Relaxed structures from a DFT study of Cl on O's site next to Zr on Al's site in Al2O3 (R-3c)

They can include metastable forms and reference structures, such as a clean host or a free molecule. Learned potentials proposed many of the starting structures, and made any amorphous part.

A periodic cell (Al75ClO113Zr, charge +1, net moment 1 μB), relaxed in DD-r2SCAN (32.2% exact exchange):
190
Lattice="4.7188 10.8976 -4.2966 7.0782 -9.5354 -4.2966 -11.797 -1.3622 -4.2966" pbc="T T T"
O -0.725 -1.451 -11.82
O 1.63 0.118 -11.823
O -0.933 1.366 -11.82
Al -0.007 0.032 -10.983
Al -0.008 -2.636 -10.535
Al 2.346 1.342 -10.493
Al -2.363 1.359 -10.513
O -1.851 -5.332 -9.703
O 1.078 -3.774 -9.686
O -1.626 -2.842 -9.66
O -3.985 -1.25 -9.679
O 0.733 -1.192 -9.679
O 5.46 -1.233 -9.669
O -1.448 0.003 -9.674
O 3.28 0.01 -9.666
O -3.99 1.243 -9.693
O 0.706 1.279 -9.664
O 5.43 1.273 -9.679
O -1.66 2.833 -9.66
O -1.679 5.338 -9.654
O -3.856 -4.053 -9.646
O 3.18 -2.787 -9.639
O 3.005 2.826 -9.613
O -3.83 4.084 -9.648
O 0.802 4.127 -9.59
Zr 0.139 -5.455 -9.136
Al -4.719 2.694 -8.862
Al -4.731 -5.446 -8.829
Al -2.349 -1.365 -8.839
Al 7.085 -1.357 -8.827
Al 2.37 -1.34 -8.831
Al -0.043 2.715 -8.794
Al 4.702 2.733 -8.821
Al -2.376 6.812 -8.817
Al -4.758 -8.176 -8.366
Al -4.699 -0.035 -8.387
Al 0.009 0.007 -8.365
Al 9.435 0.005 -8.36
Al -2.371 4.089 -8.35
Al -4.71 8.186 -8.369
Al -2.39 -4.086 -8.337
Al 2.432 -4.009 -8.32
Al 4.723 0.012 -8.349
Al 2.358 4.095 -8.276
O -5.625 -1.395 -7.554
O -5.414 1.444 -7.592
O -5.623 6.845 -7.561
O -0.914 -9.609 -7.549
O -3.141 -8.301 -7.492
Cl -0.776 -6.893 -7.467
O -5.463 -6.701 -7.508
O -3.323 -5.447 -7.482
O -5.462 -4.191 -7.505
O -0.738 -4.186 -7.466
O 4.032 -4.184 -7.505
O -3.076 -2.616 -7.515
O 1.655 -2.575 -7.497
O 6.356 -2.605 -7.521
O -0.904 -1.357 -7.528
O 8.522 -1.355 -7.52
O 3.815 -1.341 -7.507
O -3.072 -0.124 -7.529
O 1.64 -0.09 -7.524
O 6.358 -0.101 -7.525
O -0.721 1.467 -7.516
O 3.993 1.485 -7.517
O 8.709 1.474 -7.535
O -3.268 2.711 -7.526
O 1.429 2.735 -7.492
O 6.158 2.734 -7.522
O -0.749 3.969 -7.497
O 3.998 3.984 -7.5
O 8.703 3.974 -7.517
O -7.796 5.564 -7.491
O -3.08 5.558 -7.51
O 1.633 5.564 -7.49
O -0.912 6.8 -7.51
O -3.074 8.057 -7.523
O 1.53 -5.362 -7.434
O -5.482 3.988 -7.428
Al -7.053 1.309 -6.796
Al -7.098 -6.823 -6.678
Al 2.37 -6.806 -6.678
Al -4.708 -2.722 -6.686
Al 0.01 -2.683 -6.677
Al 4.732 -2.706 -6.675
Al 9.4 -2.723 -6.688
Al -2.335 1.332 -6.686
Al 2.355 1.368 -6.681
Al 7.078 1.37 -6.7
Al -0.005 5.439 -6.67
Al -4.688 5.519 -6.684
Al 4.721 5.461 -6.671
Al -2.351 9.507 -6.668
Al -2.666 -6.838 -6.523
Al -4.631 2.676 -6.26
Al 2.358 -9.541 -6.213
Al -4.807 -5.397 -6.192
Al 4.719 -5.441 -6.197
Al -7.08 -1.445 -6.247
Al -2.339 -1.375 -6.215
Al 2.367 -1.349 -6.202
Al 7.068 -1.349 -6.207
Al -9.485 2.683 -6.227
Al -0.004 2.727 -6.189
Al 4.721 2.726 -6.203
Al -2.318 6.82 -6.197
Al 2.353 6.815 -6.193
Al 7.076 6.819 -6.194
Al 0.039 -5.321 -6.082
O -6.229 2.32 -5.461
O 3.066 -8.06 -5.383
O 0.906 -6.781 -5.351
O 5.616 -6.817 -5.373
O 7.776 -5.576 -5.363
O -8.716 -3.973 -5.37
O -4.002 -3.981 -5.357
O 5.439 -3.973 -5.36
O -6.157 -2.759 -5.375
O -1.434 -2.722 -5.359
O 3.279 -2.718 -5.364
O -8.715 -1.482 -5.386
O -3.963 -1.508 -5.378
O 0.728 -1.453 -5.367
O 5.434 -1.47 -5.378
O -6.269 -0.06 -5.436
O -1.619 0.1 -5.378
O 3.08 0.121 -5.376
O -8.496 1.291 -5.41
O -3.762 1.327 -5.391
O 0.915 1.369 -5.364
O 5.635 1.356 -5.39
O -1.64 2.611 -5.367
O 3.087 2.627 -5.358
O -4.026 4.194 -5.353
O 0.717 4.196 -5.369
O 5.439 4.203 -5.357
O -1.443 5.441 -5.363
O 3.276 5.455 -5.358
O 0.717 6.705 -5.366
O 5.441 6.702 -5.356
O 3.085 8.284 -5.363
O 0.916 9.538 -5.374
O -1.664 -5.561 -5.334
O 3.094 -5.556 -5.344
O 0.751 -3.913 -5.323
Al 4.72 -0.002 -4.56
Al 4.7 -8.178 -4.542
Al -2.367 -4.074 -4.516
Al 2.388 -4.073 -4.507
Al -4.621 -0.056 -4.549
Al -9.467 -0.022 -4.546
Al 0.006 0.004 -4.534
Al -2.361 4.082 -4.526
Al 2.346 4.099 -4.539
Al 4.729 8.188 -4.542
Al -6.947 1.016 -4.229
Al 2.355 -6.8 -4.052
Al -4.722 -2.747 -4.055
Al 4.715 -2.725 -4.06
Al -2.345 1.365 -4.061
Al 2.353 1.358 -4.068
Al -0.014 5.452 -4.057
Al 4.718 5.467 -4.061
Al 0.004 -2.706 -4.038
O -5.414 1.216 -3.256
O 4.002 1.224 -3.255
O 1.634 -5.33 -3.211
O -0.912 -4.082 -3.212
O 3.803 -4.085 -3.209
O -3.082 -2.837 -3.216
O 1.637 -2.829 -3.205
O -5.429 -1.266 -3.223
O 3.985 -1.263 -3.231
O -0.722 -1.247 -3.216
O -3.251 -0.011 -3.232
O 1.444 0.005 -3.225
O -0.723 1.252 -3.225
O -3.083 2.834 -3.225
O 1.633 2.83 -3.221
O -0.916 4.082 -3.218
O 3.819 4.102 -3.186
O 1.618 5.331 -3.248
Al -2.355 -1.366 -2.382
Al 2.346 -1.359 -2.388
Al -0.019 2.718 -2.389
Al -0.009 0.001 -1.915
O 0.909 -1.35 -1.085
O -1.642 -0.108 -1.078
O 0.709 1.471 -1.077

A periodic cell (Al75ClO113Zr, net moment 2 μB), relaxed in DD-r2SCAN (32.2% exact exchange):
190
Lattice="4.7188 10.8976 -4.2966 7.0782 -9.5354 -4.2966 -11.797 -1.3622 -4.2966" pbc="T T T"
O -0.725 -1.458 -11.816
O 1.629 0.113 -11.822
O -0.933 1.361 -11.819
Al -0.007 0.021 -10.98
Al 0.002 -2.663 -10.521
Al 2.347 1.342 -10.495
Al -2.362 1.358 -10.512
O -1.92 -5.316 -9.697
O 1.117 -3.778 -9.729
O -1.629 -2.836 -9.657
O -3.986 -1.247 -9.681
O 0.731 -1.194 -9.678
O 5.462 -1.23 -9.671
O -1.45 0.003 -9.672
O 3.279 0.007 -9.667
O -3.989 1.246 -9.698
O 0.706 1.276 -9.662
O 5.427 1.273 -9.678
O -1.655 2.83 -9.66
O -3.819 4.08 -9.662
O -1.675 5.335 -9.654
O -3.884 -4.034 -9.641
O 3.197 -2.778 -9.637
O 2.996 2.816 -9.594
O 0.801 4.125 -9.589
Zr 0.076 -5.472 -9.081
Al -4.721 2.701 -8.853
Al -4.728 -5.442 -8.832
Al -2.35 -1.367 -8.835
Al 2.371 -1.354 -8.836
Al 7.083 -1.356 -8.827
Al -0.041 2.714 -8.792
Al 4.699 2.735 -8.822
Al -2.374 6.807 -8.817
Al -4.758 -8.179 -8.364
Al -4.698 -0.035 -8.391
Al 0.01 0.007 -8.364
Al 4.719 0.012 -8.353
Al 9.437 0.001 -8.356
Al -4.708 8.184 -8.372
Al -2.376 -4.088 -8.325
Al 2.392 -4.033 -8.344
Al -2.373 4.085 -8.349
Al 2.358 4.096 -8.276
O -0.913 -9.614 -7.559
O -5.625 -1.399 -7.558
O -5.413 1.432 -7.619
O -5.619 6.844 -7.582
O -3.148 -8.306 -7.487
O -5.466 -6.702 -7.509
O -3.332 -5.446 -7.473
O -5.468 -4.192 -7.503
O 4.016 -4.188 -7.509
O -3.079 -2.612 -7.511
O 1.651 -2.576 -7.499
O 6.348 -2.603 -7.525
O 8.518 -1.355 -7.52
O -0.906 -1.344 -7.52
O 3.813 -1.338 -7.505
O -3.073 -0.123 -7.528
O 1.64 -0.09 -7.522
O 6.355 -0.099 -7.526
O -0.721 1.468 -7.513
O 3.992 1.484 -7.514
O 8.709 1.471 -7.534
O -3.262 2.707 -7.523
O 1.427 2.736 -7.487
O 6.157 2.732 -7.522
O -5.437 3.974 -7.503
O -0.748 3.97 -7.496
O 3.995 3.983 -7.495
O 8.705 3.971 -7.518
O -7.798 5.56 -7.49
O -3.076 5.559 -7.515
O 1.63 5.563 -7.485
O -0.91 6.799 -7.51
O -3.07 8.057 -7.528
Cl -0.781 -6.919 -7.441
O 1.527 -5.373 -7.398
O -0.762 -4.131 -7.405
Al -7.038 1.318 -6.797
Al -7.099 -6.823 -6.678
Al 2.362 -6.81 -6.675
Al -4.708 -2.723 -6.686
Al 0.009 -2.671 -6.667
Al 4.721 -2.713 -6.683
Al 9.392 -2.724 -6.677
Al -2.342 1.338 -6.684
Al 2.355 1.368 -6.679
Al 7.078 1.372 -6.7
Al -0.005 5.439 -6.667
Al -4.695 5.502 -6.695
Al 4.721 5.458 -6.665
Al -2.352 9.512 -6.676
Al -2.663 -6.839 -6.521
Al 2.356 -9.542 -6.215
Al -4.804 -5.398 -6.194
Al 4.712 -5.443 -6.199
Al -7.081 -1.448 -6.244
Al -2.341 -1.371 -6.21
Al 2.368 -1.349 -6.207
Al 7.057 -1.344 -6.207
Al -9.467 2.686 -6.205
Al -4.652 2.695 -6.245
Al -0.004 2.728 -6.186
Al 4.72 2.725 -6.204
Al -2.32 6.821 -6.197
Al 2.354 6.814 -6.189
Al 7.076 6.817 -6.194
Al 0.035 -5.313 -6.1
O -6.193 2.259 -5.485
O 3.066 -8.064 -5.38
O 5.614 -6.82 -5.372
O 7.772 -5.581 -5.361
O -8.712 -3.976 -5.375
O -4.001 -3.981 -5.355
O 5.436 -3.974 -5.363
O -6.157 -2.767 -5.377
O 3.274 -2.719 -5.365
O -8.719 -1.491 -5.389
O -3.965 -1.507 -5.375
O 5.424 -1.469 -5.381
O 0.731 -1.448 -5.364
O -6.27 -0.092 -5.418
O -1.615 0.103 -5.375
O 3.078 0.121 -5.375
O -8.504 1.272 -5.419
O -3.751 1.326 -5.39
O 0.915 1.371 -5.361
O 5.633 1.35 -5.397
O -1.633 2.613 -5.361
O 3.086 2.628 -5.355
O -4 4.194 -5.361
O 0.718 4.195 -5.368
O 5.435 4.2 -5.367
O -1.437 5.443 -5.364
O 3.275 5.455 -5.356
O 0.717 6.708 -5.366
O 5.439 6.703 -5.362
O 3.085 8.285 -5.36
O 0.917 9.539 -5.371
O 0.906 -6.78 -5.337
O -1.669 -5.562 -5.32
O 3.099 -5.559 -5.332
O 0.747 -3.912 -5.308
O -1.44 -2.701 -5.331
Al -4.628 -0.051 -4.55
Al 4.719 -0.001 -4.559
Al 4.698 -8.179 -4.541
Al -2.365 -4.072 -4.513
Al 2.384 -4.075 -4.508
Al -9.459 -0.025 -4.544
Al 0.007 0.007 -4.531
Al -2.365 4.087 -4.526
Al 2.347 4.103 -4.528
Al 4.731 8.186 -4.536
Al -6.942 1.051 -4.256
Al 2.352 -6.8 -4.051
Al -4.721 -2.746 -4.054
Al 4.714 -2.725 -4.065
Al -2.346 1.367 -4.061
Al 2.357 1.363 -4.063
Al -0.015 5.453 -4.057
Al 4.727 5.465 -4.052
Al 0.002 -2.708 -4.033
O -5.41 1.207 -3.25
O 4.007 1.226 -3.256
O 1.612 5.334 -3.254
O 1.634 -5.33 -3.206
O -0.914 -4.082 -3.204
O 3.803 -4.083 -3.212
O -3.084 -2.838 -3.21
O 1.637 -2.827 -3.203
O -5.423 -1.273 -3.215
O 3.983 -1.263 -3.232
O -0.719 -1.244 -3.21
O -3.247 -0.013 -3.231
O 1.446 0.008 -3.224
O -0.721 1.254 -3.222
O -3.083 2.83 -3.219
O 1.635 2.834 -3.217
O -0.918 4.085 -3.216
O 3.819 4.106 -3.185
Al -2.355 -1.366 -2.379
Al 2.345 -1.36 -2.387
Al -0.015 2.723 -2.386
Al -0.008 0.003 -1.913
O 0.906 -1.349 -1.088
O -1.641 -0.108 -1.075
O 0.709 1.469 -1.074

A periodic cell (Al75ClO113Zr, charge +2), relaxed in r2SCAN:
190
Lattice="4.7594 10.9914 -4.332 7.1392 -9.6175 -4.332 -11.8986 -1.3739 -4.332" pbc="T T T"
O -0.725 -1.476 -11.922
O 1.643 0.104 -11.911
O -0.952 1.37 -11.884
Al -0.01 -0.001 -11.062
Al 0.026 -2.727 -10.585
Al -2.388 1.382 -10.566
Al 2.394 1.365 -10.577
O -3.797 -4.152 -9.764
O -1.649 -2.778 -9.765
O -4.025 -1.268 -9.75
O 5.497 -1.268 -9.753
O 0.738 -1.249 -9.75
O 3.308 -0.006 -9.754
O 0.738 1.278 -9.76
O 5.485 1.256 -9.758
O 3.108 2.866 -9.766
O 0.926 4.129 -9.763
O -1.454 -5.122 -9.727
O 0.967 -4.092 -9.736
O 3.132 -2.856 -9.744
O -1.449 0.022 -9.739
O -4.029 1.257 -9.741
O -1.655 2.865 -9.733
O -3.842 4.123 -9.733
O -1.664 5.386 -9.725
Al 0.125 -5.455 -8.852
Al -4.834 -5.437 -8.853
Al 2.392 -1.371 -8.921
Al 7.141 -1.372 -8.922
Al -2.374 -1.332 -8.908
Al -4.751 2.744 -8.908
Al 4.759 2.74 -8.921
Al -0.001 2.752 -8.909
Al -2.382 6.868 -8.893
Al 2.411 -4.095 -8.422
Al -2.339 -4.04 -8.399
Al -4.738 -0.001 -8.431
Al 0.008 0.002 -8.421
Al 4.77 -0.009 -8.434
Al 9.525 0.015 -8.441
Al -2.375 4.122 -8.402
Al 2.386 4.133 -8.427
Al -4.754 8.218 -8.414
Al -4.822 -8.252 -8.323
O -0.767 -6.763 -7.671
O -3.251 -5.528 -7.692
O -0.932 -9.632 -7.577
O -3.11 -8.331 -7.63
O 1.474 -5.489 -7.57
O -5.49 -4.233 -7.572
O 4.027 -4.221 -7.567
O -3.107 -2.623 -7.578
O 1.657 -2.633 -7.583
O 6.427 -2.644 -7.577
O -5.661 -1.385 -7.591
O -0.916 -1.365 -7.579
O 3.852 -1.388 -7.599
O 8.592 -1.342 -7.602
O -3.101 -0.106 -7.583
O 1.667 -0.116 -7.604
O 6.41 -0.118 -7.585
O -5.47 1.481 -7.593
O -0.715 1.488 -7.58
O 4.039 1.484 -7.611
O 8.78 1.478 -7.578
O -3.296 2.748 -7.572
O 6.211 2.746 -7.584
O 1.464 2.756 -7.597
O -5.477 4.011 -7.568
O -0.716 4.009 -7.574
O 4.029 4.015 -7.586
O 8.757 4.004 -7.55
O -7.852 5.627 -7.595
O -3.099 5.605 -7.566
O 1.657 5.61 -7.588
O -5.674 6.869 -7.573
O -0.914 6.866 -7.578
O -3.106 8.125 -7.583
O -5.511 -6.744 -7.53
O -0.702 -4.214 -7.548
Al 9.545 -2.624 -6.786
Al -7.092 1.331 -6.791
Al 2.391 1.378 -6.822
Al 4.766 5.507 -6.755
Al -7.171 -6.873 -6.712
Al -2.375 -6.866 -6.725
Al 2.365 -6.888 -6.73
Al -4.75 -2.747 -6.73
Al 0.009 -2.726 -6.727
Al 4.773 -2.734 -6.742
Al -2.37 1.376 -6.746
Al 7.137 1.367 -6.746
Al -4.742 5.501 -6.732
Al 0.01 5.498 -6.744
Al -2.379 9.604 -6.742
Al 2.367 -9.628 -6.264
Al -7.138 -1.399 -6.257
Al -2.377 -1.371 -6.258
Al 2.387 -1.41 -6.291
Al 7.153 -1.376 -6.271
Al 0.013 2.735 -6.265
Al 4.783 2.743 -6.276
Al -4.752 2.751 -6.257
Al -2.364 6.861 -6.25
Al 2.379 6.901 -6.282
Al -4.793 -5.503 -6.219
Al 0.002 -5.466 -6.231
Al 4.66 -5.438 -6.237
Al 7.138 6.865 -6.244
Zr -9.507 2.883 -5.875
O 3.2 0.037 -5.49
O 0.954 1.312 -5.455
O 3.069 -8.139 -5.409
O 0.893 -6.869 -5.433
O -1.654 -5.605 -5.435
O 3.06 -5.602 -5.402
O 7.625 -5.621 -5.368
O -8.79 -4.019 -5.407
O -4.021 -4.026 -5.436
O 0.73 -4 -5.401
O 5.454 -4 -5.395
O -6.213 -2.759 -5.417
O 3.298 -2.751 -5.41
O -1.457 -2.739 -5.415
O -8.8 -1.506 -5.422
O -4.026 -1.497 -5.419
O 0.738 -1.487 -5.423
O 5.522 -1.513 -5.417
O -6.389 0.094 -5.439
O -1.658 0.111 -5.419
O -8.551 1.208 -5.422
O -3.842 1.372 -5.418
O 5.698 1.367 -5.427
O -6.437 2.633 -5.431
O -1.632 2.629 -5.403
O 3.129 2.608 -5.446
O -4.025 4.229 -5.403
O 0.765 4.234 -5.417
O 5.489 4.235 -5.413
O -1.441 5.483 -5.401
O 3.338 5.547 -5.445
O 0.741 6.756 -5.416
O 5.499 6.765 -5.409
O 3.109 8.366 -5.423
O 0.917 9.617 -5.428
O 5.52 -6.86 -5.34
Al 2.479 4.197 -4.709
Al -2.377 -4.114 -4.585
Al 2.363 -4.113 -4.555
Al -4.754 -0.019 -4.584
Al -0.021 -0.024 -4.588
Al 4.854 -0.038 -4.59
Al -2.378 4.111 -4.57
Al 4.759 8.25 -4.577
Al 4.685 -8.273 -4.535
Al -9.562 -0.084 -4.541
Al 2.504 1.091 -4.254
Al 2.36 -6.864 -4.079
Al -4.765 -2.751 -4.089
Al 4.727 -2.755 -4.082
Al 0 -2.749 -4.087
Al -7.115 1.329 -4.088
Al -2.42 1.361 -4.109
Al 0 5.495 -4.089
Al 4.806 5.519 -4.093
O -0.923 -4.117 -3.262
O -3.113 -2.858 -3.259
O -5.497 -1.267 -3.26
O 1.462 -0.053 -3.277
O -3.321 -0.006 -3.257
O 4.056 1.223 -3.29
O -5.493 1.258 -3.257
Cl 1.529 2.728 -3.271
O 3.853 4.109 -3.272
O 1.643 -5.384 -3.244
O 3.827 -4.127 -3.236
O 1.647 -2.868 -3.241
O -0.736 -1.268 -3.25
O 4.035 -1.271 -3.25
O -0.799 1.222 -3.228
O -3.124 2.857 -3.241
O -0.963 4.119 -3.218
O 1.682 5.428 -3.247
Al -2.397 -1.369 -2.418
Al 2.38 -1.403 -2.395
Al -0.372 2.678 -2.258
Al -0.021 -0.04 -1.919
O 0.921 -1.378 -1.082
O -1.673 -0.106 -1.078
O 0.644 1.478 -1.049

A periodic cell (Al75ClO113Zr, charge +1, net moment 1 μB), relaxed in r2SCAN:
190
Lattice="4.7594 10.9914 -4.332 7.1392 -9.6175 -4.332 -11.8986 -1.3739 -4.332" pbc="T T T"
O -0.731 -1.464 -11.917
O 1.644 0.118 -11.919
O -0.941 1.377 -11.917
Al -0.007 0.031 -11.075
Al -0.01 -2.661 -10.619
Al -2.383 1.37 -10.598
Al 2.366 1.354 -10.577
O -1.864 -5.377 -9.783
O 1.086 -3.812 -9.762
O -4.02 -1.261 -9.758
O 0.739 -1.204 -9.757
O -1.461 0.003 -9.753
O -4.025 1.253 -9.772
O 5.477 1.283 -9.758
O -3.888 -4.089 -9.726
O -1.64 -2.867 -9.74
O 3.205 -2.812 -9.719
O 5.506 -1.244 -9.748
O 3.309 0.009 -9.746
O 0.713 1.289 -9.743
O -1.673 2.857 -9.74
O 3.033 2.85 -9.693
O -3.862 4.118 -9.727
O 0.811 4.161 -9.672
O -1.693 5.384 -9.733
Zr 0.138 -5.506 -9.215
Al -4.772 -5.493 -8.904
Al -2.37 -1.377 -8.914
Al 2.391 -1.352 -8.905
Al 7.146 -1.368 -8.902
Al -4.76 2.717 -8.937
Al -0.043 2.739 -8.869
Al 4.743 2.756 -8.896
Al -2.396 6.87 -8.892
Al -4.74 -0.035 -8.453
Al -4.799 -8.247 -8.432
Al -2.408 -4.121 -8.403
Al 2.451 -4.046 -8.385
Al 0.01 0.007 -8.432
Al 4.764 0.012 -8.415
Al 9.516 0.005 -8.427
Al -2.392 4.124 -8.417
Al -4.751 8.255 -8.435
Al 2.379 4.13 -8.343
O -5.461 1.457 -7.654
O -0.922 -9.69 -7.61
O -3.168 -8.374 -7.555
O -5.51 -6.758 -7.57
O -5.509 -4.227 -7.566
O 4.066 -4.22 -7.567
O -3.102 -2.639 -7.577
O 1.669 -2.597 -7.558
O 6.411 -2.627 -7.582
O -5.673 -1.406 -7.615
O -0.912 -1.368 -7.589
O 3.847 -1.353 -7.569
O 8.596 -1.366 -7.582
O -3.099 -0.125 -7.591
O 1.654 -0.092 -7.585
O 6.412 -0.102 -7.586
O -0.727 1.48 -7.578
O 4.028 1.498 -7.579
O 8.784 1.487 -7.597
O -3.296 2.734 -7.588
O 1.442 2.759 -7.555
O 6.211 2.758 -7.584
O -0.755 4.004 -7.559
O 4.033 4.019 -7.561
O 8.778 4.008 -7.579
O -7.865 5.613 -7.555
O -3.106 5.606 -7.572
O 1.646 5.612 -7.551
O -5.672 6.902 -7.621
O -0.921 6.858 -7.571
O -3.101 8.126 -7.585
Cl -0.783 -6.943 -7.533
O -3.351 -5.494 -7.544
O 1.542 -5.408 -7.497
O -0.743 -4.221 -7.528
O -5.528 4.023 -7.49
Al -7.114 1.321 -6.854
Al 7.139 1.381 -6.758
Al -7.159 -6.881 -6.735
Al 2.39 -6.864 -6.735
Al -4.748 -2.745 -6.743
Al 0.01 -2.706 -6.734
Al 4.773 -2.73 -6.732
Al 9.482 -2.746 -6.746
Al -2.355 1.344 -6.743
Al 2.376 1.38 -6.739
Al -0.005 5.486 -6.727
Al 4.762 5.508 -6.728
Al -4.728 5.565 -6.74
Al -2.372 9.589 -6.725
Al -2.687 -6.898 -6.58
Al 2.378 -9.624 -6.261
Al -7.141 -1.457 -6.295
Al -2.36 -1.387 -6.264
Al 2.388 -1.361 -6.251
Al 7.129 -1.361 -6.255
Al -9.566 2.705 -6.276
Al -4.67 2.702 -6.31
Al 4.761 2.749 -6.253
Al 4.759 -5.487 -6.246
Al -4.847 -5.443 -6.241
Al -0.004 2.751 -6.238
Al -2.339 6.879 -6.245
Al 2.374 6.874 -6.241
Al 7.137 6.878 -6.242
Al 0.038 -5.368 -6.132
O -6.325 -0.057 -5.478
O -8.57 1.303 -5.455
O -6.284 2.343 -5.506
O 3.093 -8.129 -5.428
O 5.664 -6.876 -5.417
O 0.914 -6.839 -5.396
O -1.678 -5.608 -5.378
O 3.121 -5.603 -5.389
O 7.844 -5.625 -5.407
O -8.791 -4.007 -5.413
O -4.037 -4.015 -5.401
O 5.486 -4.007 -5.404
O 0.756 -3.948 -5.366
O -6.211 -2.782 -5.418
O -1.447 -2.745 -5.403
O 3.307 -2.741 -5.408
O -8.791 -1.495 -5.43
O -3.998 -1.52 -5.423
O 0.734 -1.466 -5.412
O 5.481 -1.482 -5.422
O -1.633 0.101 -5.423
O 3.107 0.122 -5.42
O -3.795 1.34 -5.435
O 0.923 1.381 -5.409
O 5.684 1.367 -5.434
O -1.653 2.633 -5.411
O 3.113 2.649 -5.402
O -4.058 4.231 -5.398
O 0.723 4.232 -5.414
O 5.486 4.239 -5.401
O -1.455 5.489 -5.407
O 3.304 5.502 -5.402
O 0.723 6.763 -5.41
O 5.488 6.759 -5.4
O 3.112 8.356 -5.407
O 0.924 9.621 -5.419
Al 4.74 -8.249 -4.582
Al -2.387 -4.109 -4.555
Al -4.662 -0.056 -4.588
Al -9.548 -0.022 -4.585
Al 0.006 0.004 -4.574
Al 4.761 -0.002 -4.599
Al -2.381 4.117 -4.565
Al 2.366 4.135 -4.579
Al 4.769 8.258 -4.582
Al 2.408 -4.108 -4.546
Al -7.008 1.029 -4.259
Al 2.376 -6.859 -4.083
Al -4.763 -2.77 -4.086
Al 0.004 -2.73 -4.069
Al 4.756 -2.748 -4.091
Al -2.365 1.377 -4.092
Al 2.373 1.369 -4.099
Al -0.013 5.5 -4.088
Al 4.759 5.514 -4.092
O 4.02 -1.273 -3.256
O -3.28 -0.01 -3.259
O 1.457 0.005 -3.252
O -5.462 1.227 -3.282
O 4.037 1.235 -3.282
O -0.729 1.262 -3.252
O -3.109 2.858 -3.252
O 1.633 5.377 -3.274
O 1.648 -5.376 -3.237
O -0.92 -4.117 -3.238
O 3.835 -4.12 -3.236
O -3.109 -2.862 -3.243
O 1.652 -2.853 -3.231
O -5.476 -1.277 -3.249
O -0.728 -1.257 -3.243
O 1.648 2.855 -3.247
O -0.924 4.118 -3.245
O 3.852 4.136 -3.213
Al -2.375 -1.378 -2.404
Al 2.366 -1.371 -2.409
Al -0.019 2.741 -2.411
Al -0.009 0.001 -1.929
O 0.916 -1.362 -1.093
O -1.656 -0.109 -1.087
O 0.715 1.484 -1.086
